Calculated properties

Au<sub>3</sub>Ag<sub>3</sub>In<sub>2</sub> (P2), neutral antisite silver on the gold sublattice (AgAu) (next to 6 Ag and 6 Au), 32-atom host supercell, chemical potentials taken from the elemental phases by r2SCAN+D3(BJ) (remark: doubtful: it includes the strain energy of another functional's geometry) => defect formation energy -0.03 eV
GaS, neutral Ga-on-S antisite in a sheet, 36-atom cell, Ga-rich by PBE => defect formation energy 2.18 eV
Si (Cmcm), neutral hydrogen interstitial (H<sub>i</sub>), +1% biaxial (11-20) strain, 32-atom supercell, elemental reference states by PW91 (remark: doubtful: it includes the strain energy of another functional's geometry) => defect formation energy 1.49 eV
RbF (P6<sub>3</sub>/mmc), neutral rubidium vacancy (VRb), F-rich limit, 32-atom supercell by SevenNet-l3i5 (machine-learned potential) => defect formation energy -1.58 eV